Simulation summary

Formula  Space group  Method  Bulk modulus B0 [GPa]
Ni3In  #194  r2SCAN meta-GGA  167
Ca2MnAlO5  #46  r2SCAN meta-GGA  143